Ge-I, substitutional Si impurity paired with a F interstitial defect, at the measured lattice, charge -1, C3v symmetry
functional: RPBE
remark: the cell may be too small; may depend on the cell's size and k-points
Si–F bond length at the defect: 1.828 Å